First-principles data

Task: estimate the PBE result for ZnSnO3 (C2/m).
Answer: G_H 33.33 GPa, Hill-averaged Young's modulus 86.91 GPa, Poisson's ratio (Voigt–Reuss–Hill average) 0.304, polycrystalline longitudinal sound velocity 4.667 km s⁻¹, polycrystalline shear wave velocity 2.478 km s⁻¹ and Debye temperature from elastic constants 340.5 K

Q: What does PET-OMat-S (machine-learned potential) give for Sc6AlInN8 (P2/m, No. 10)?
A: The G_H is 127.9 GPa, the Hill-averaged Young's modulus is 314.5 GPa, the maximum zone-centre vibrational frequency of the computational cell is 661.7 1/cm and the formation energy referenced to the R-3m phases of Sc3InN4 and Sc3AlN4 is 16.79 meV/atom.

Experiment gives Cd0.2Hg0.8Te (alloy, F-43m) a Young's modulus of 48.1 GPa (single crystal, (111) face, Bridgman-grown).
Q: What does Stillinger-Weber (force field) give for ordered Cd0.2Hg0.8Te (I-4m2, No. 119)?
A: The G_H is 15.44 GPa, the Hill-averaged Young's modulus is 41.31 GPa, the elastic stiffness coefficient c11 is 65.03 GPa, the elastic stiffness coefficient c12 is 27.51 GPa, the elastic stiffness coefficient c13 is 34.60 GPa and the elastic stiffness coefficient c33 is 57.84 GPa.

Task: estimate the Stillinger-Weber (force field) result for Cd4SeS2Te (Pm, No. 6).
Answer: G_H 31.12 GPa, Hill-averaged Young's modulus 78.26 GPa, maximum zone-centre vibrational frequency of the computational cell 355.4 1/cm, formation energy referenced to the Amm2 phases of Cd4S3Te and Cd4Se3Te 4.109 meV/atom, Poisson's ratio (Voigt–Reuss–Hill average) 0.257 and polycrystalline longitudinal sound velocity 4.198 km s⁻¹

Task: estimate the GFN1-xTB (tight binding) result for Al4SbAs2P (P-42m, No. 111).
Answer: G_H 25.36 GPa, Hill-averaged Young's modulus 67.88 GPa and maximum zone-centre vibrational frequency of the computational cell 391.5 1/cm

Q: What does PET-OMAD-S+D3(BJ) (machine-learned potential) give for HfZr3Si4Se4 (I4mm, No. 107)?
A: The G_H is 83.84 GPa, the Hill-averaged Young's modulus is 205.3 GPa, the maximum zone-centre vibrational frequency of the computational cell is 380.7 1/cm, the formation energy referenced to the P4/nmm phases of ZrSiSe and HfSiSe is 0.123 meV/atom, the Poisson's ratio (Voigt–Reuss–Hill average) is 0.225 and the polycrystalline longitudinal sound velocity is 5.770 km s⁻¹.

Q: What does rigid-ion Morse (force field) give for Sn2SiGeO8 (Pmmm, No. 47)?
A: The G_H is 119.2 GPa, the Hill-averaged Young's modulus is 308.7 GPa, the maximum zone-centre vibrational frequency of the computational cell is 968.8 1/cm, the Poisson's ratio (Voigt–Reuss–Hill average) is 0.295, the polycrystalline longitudinal sound velocity is 8.138 km s⁻¹ and the polycrystalline shear wave velocity is 4.388 km s⁻¹.

Q: What does LDA give for Ca6SnPbO2 (Fm-3m, No. 225) (remark: doubtful)?
A: The G_H is 53.24 GPa, the Hill-averaged Young's modulus is 125.8 GPa, the Poisson's ratio (Voigt–Reuss–Hill average) is 0.181, the polycrystalline longitudinal sound velocity is 5.390 km s⁻¹, the polycrystalline shear wave velocity is 3.363 km s⁻¹ and the Debye temperature from elastic constants is 399.2 K.

Task: estimate the SevenNet-0 (machine-learned potential) result for WGeSi (Amm2).
Answer: G_H 51.49 GPa, Hill-averaged Young's modulus 140.5 GPa and Poisson's ratio (Voigt–Reuss–Hill average) 0.364

Q: What does MACE-MPA-0 (machine-learned potential) give for beta-W-type Nb3In?
A: The G_H is 53.81 GPa, the Hill-averaged Young's modulus is 139.6 GPa, the elastic stiffness coefficient c11 is 180.9 GPa, the elastic stiffness coefficient c12 is 81.67 GPa, the elastic stiffness coefficient c44 is 56.82 GPa and the Poisson's ratio (Voigt–Reuss–Hill average) is 0.297.

Q: What does MACE-MPA-0 (machine-learned potential) give for Ta4NbVN6 (P3, No. 143)?
A: The G_H is 81.28 GPa, the Hill-averaged Young's modulus is 219.3 GPa, the maximum zone-centre vibrational frequency of the computational cell is 517.2 1/cm, the formation energy referenced to the P-6 phases of Ta5VN6 and Nb5VN6 is -6.851 meV/atom, the Poisson's ratio (Voigt–Reuss–Hill average) is 0.349 and the polycrystalline longitudinal sound velocity is 5.394 km s⁻¹.

Task: estimate the SevenNet-0+D3(BJ) (machine-learned potential) result for LaBiO2I2 (P4mm, No. 99).
Answer: G_H 17.76 GPa, Hill-averaged Young's modulus 44.93 GPa, elastic stiffness coefficient c11 86.14 GPa, elastic stiffness coefficient c12 31.11 GPa, elastic stiffness coefficient c13 15.22 GPa and elastic stiffness coefficient c33 31.89 GPa

Task: estimate the PET-OMat-S (machine-learned potential) result for Pb3Ge8Si3 (Cm, No. 8).
Answer: G_H 27.52 GPa, Hill-averaged Young's modulus 69.33 GPa and maximum zone-centre vibrational frequency of the computational cell 424.2 1/cm

Task: estimate the MACE-MPA-0+D3(BJ) (machine-learned potential) result for InGaAlAs3 (P3m1).
Answer: G_H 27.45 GPa, Hill-averaged Young's modulus 72.53 GPa, elastic stiffness coefficient c11 114.9 GPa, elastic stiffness coefficient c12 49.14 GPa, elastic stiffness coefficient c13 38.47 GPa and elastic stiffness coefficient c33 125.8 GPa

Task: estimate the PBE result for Y2ScAlN4 (R3m, No. 160).
Answer: G_H 101.0 GPa, Hill-averaged Young's modulus 254.9 GPa, elastic stiffness coefficient c11 318.7 GPa, elastic stiffness coefficient c12 125.6 GPa and elastic stiffness coefficient c13 85.96 GPa

Q: What does PBEsol give for ordered In0.6Ga0.4Sb (C2, No. 5) (remark: doubtful)?
A: The G_H is 20.22 GPa, the Hill-averaged Young's modulus is 52.92 GPa, the Poisson's ratio (Voigt–Reuss–Hill average) is 0.309, the empirical Vickers hardness estimate is 3.053 GPa, the polycrystalline longitudinal sound velocity is 3.595 km s⁻¹ and the polycrystalline shear wave velocity is 1.891 km s⁻¹.

Task: estimate the PET-MAD-S 1.6+D3(BJ) (machine-learned potential) result for ordered Hf0.75Ti0.25S2 (P2/m, No. 10).
Answer: G_H 25.26 GPa, Hill-averaged Young's modulus 62.27 GPa and Poisson's ratio (Voigt–Reuss–Hill average) 0.233

Q: What does PBE give for ordered Ge1.5Si1.5N4 (P31c, No. 159)?
A: The G_H is 110.1 GPa, the Hill-averaged Young's modulus is 277.1 GPa, the elastic stiffness coefficient c11 is 335.4 GPa and the elastic stiffness coefficient c12 is 124.9 GPa.

Q: What does PET-OMAD-S+D3(BJ) (machine-learned potential) give for MgZnSe2 (R3m)?
A: The G_H is 18.38 GPa, the Hill-averaged Young's modulus is 49.80 GPa, the elastic stiffness coefficient c11 is 87.57 GPa, the elastic stiffness coefficient c12 is 44.20 GPa, the elastic stiffness coefficient c13 is 38.85 GPa and the elastic stiffness coefficient c33 is 97.08 GPa.

Task: estimate the PBE result for MgCdZn2O4 (Amm2, No. 38).
Answer: G_H 29.36 GPa and Hill-averaged Young's modulus 80.50 GPa

Q: What does PBEsol give for KRbAgAlF6 (F-43m, No. 216)?
A: The G_H is 14.98 GPa, the Hill-averaged Young's modulus is 41.22 GPa, the maximum zone-centre vibrational frequency of the computational cell is 555.6 1/cm, the Poisson's ratio (Voigt–Reuss–Hill average) is 0.376, the polycrystalline longitudinal sound velocity is 4.263 km s⁻¹ and the polycrystalline shear wave velocity is 1.900 km s⁻¹.

Task: estimate the r²SCAN+D3(BJ) result for HgZnSeTe (R3m).
Answer: G_H 18.60 GPa, Hill-averaged Young's modulus 49.85 GPa, elastic stiffness coefficient c11 81.34 GPa, elastic stiffness coefficient c12 38.61 GPa, elastic stiffness coefficient c13 34.52 GPa and elastic stiffness coefficient c33 90.76 GPa

Task: estimate the MACE-MPA-0 (machine-learned potential) result for ScGaO3 (R32, No. 155).
Answer: G_H 76.42 GPa, Hill-averaged Young's modulus 200.4 GPa, elastic stiffness coefficient c11 304.9 GPa, elastic stiffness coefficient c12 140.8 GPa, elastic stiffness coefficient c13 112.1 GPa and elastic stiffness coefficient c33 264.7 GPa

Q: What does MACE-MPA-0 (machine-learned potential) give for PdNiGeSi (Pmm2, No. 25)?
A: The G_H is 40.07 GPa, the Hill-averaged Young's modulus is 108.1 GPa, the elastic stiffness coefficient c11 is 133.8 GPa, the elastic stiffness coefficient c12 is 109.6 GPa, the elastic stiffness coefficient c13 is 87.28 GPa and the elastic stiffness coefficient c33 is 260.5 GPa.

Q: What does SevenNet-0 (machine-learned potential) give for Be4SiGe3As4P4 (Cm)?
A: The G_H is 23.07 GPa, the Hill-averaged Young's modulus is 62.19 GPa and the maximum zone-centre vibrational frequency of the computational cell is 489.6 1/cm.

Task: estimate the PET-OMAD-S+D3(BJ) (machine-learned potential) result for Bi2InSbTe6 (Cm, No. 8).
Answer: G_H 18.77 GPa, Hill-averaged Young's modulus 49.58 GPa and Poisson's ratio (Voigt–Reuss–Hill average) 0.321

Q: What does PET-OMAD-S (machine-learned potential) give for Sc3YIn2Al3N9 (P31m)?
A: The G_H is 125.0 GPa, the Hill-averaged Young's modulus is 310.4 GPa, the maximum zone-centre vibrational frequency of the computational cell is 673.3 1/cm, the formation energy referenced to the P3m1 phases of ScInAlN3 and ScYAlN3 is -16.71 meV/atom, the Poisson's ratio (Voigt–Reuss–Hill average) is 0.242 and the polycrystalline longitudinal sound velocity is 8.077 km s⁻¹.

Q: What does PBE+D3(BJ) give for BaCdO2 (P4/mmm, No. 123)?
A: The G_H is 41.11 GPa, the Hill-averaged Young's modulus is 106.0 GPa, the formation energy referenced to the Fm-3m phases of BaO and CdO is 203.8 meV/atom, the Poisson's ratio (Voigt–Reuss–Hill average) is 0.289, the polycrystalline longitudinal sound velocity is 4.637 km s⁻¹ and the polycrystalline shear wave velocity is 2.524 km s⁻¹.

Task: estimate the r²SCAN+rVV10 result for In3Al3As2PBi3 (Cm, No. 8).
Answer: G_H 26.30 GPa, Hill-averaged Young's modulus 67.79 GPa, maximum zone-centre vibrational frequency of the computational cell 401.5 1/cm, formation energy referenced to the R3m phases of InAlAsBi and InAlPBi -0.305 meV/atom, Poisson's ratio (Voigt–Reuss–Hill average) 0.288 and polycrystalline longitudinal sound velocity 3.903 km s⁻¹

Task: estimate the PBEsol result for Ga3BNP3 (Amm2, No. 38) (remark: doubtful).
Answer: G_H 75.57 GPa, Hill-averaged Young's modulus 186.3 GPa, Poisson's ratio (Voigt–Reuss–Hill average) 0.233, empirical Vickers hardness estimate 11.41 GPa, polycrystalline longitudinal sound velocity 7.044 km s⁻¹ and polycrystalline shear wave velocity 4.156 km s⁻¹

Q: What does PET-OMat-S (machine-learned potential) give for W3Mo2Ge4Si6 (I4mm, No. 107)?
A: The G_H is 137.3 GPa, the Hill-averaged Young's modulus is 329.3 GPa, the elastic stiffness coefficient c11 is 325.0 GPa, the elastic stiffness coefficient c12 is 129.2 GPa, the elastic stiffness coefficient c13 is 91.24 GPa and the elastic stiffness coefficient c33 is 369.0 GPa.

Task: estimate the rigid-ion Morse (force field) result for ordered Sn0.75Si0.25O2 (P2, No. 3).
Answer: G_H 99.26 GPa, Hill-averaged Young's modulus 258.1 GPa, maximum zone-centre vibrational frequency of the computational cell 874.8 1/cm, Poisson's ratio (Voigt–Reuss–Hill average) 0.300, polycrystalline longitudinal sound velocity 7.321 km s⁻¹ and polycrystalline shear wave velocity 3.913 km s⁻¹